First-principles data

Formula & Case & Method & Remark & E$_b$ (>0 bound, free-atom H and F reference), q = -1 conserved [eV] \\
\hline
an O vacancy with added H and F near the interface of monoclinic HfO2(001) on amorphous SiO2 & 0.2 Å into the monoclinic HfO2 from interface 1 & HSE06 & one site in one model; includes a wider rearrangement of the stack; not checked against measurements & 8.27 \\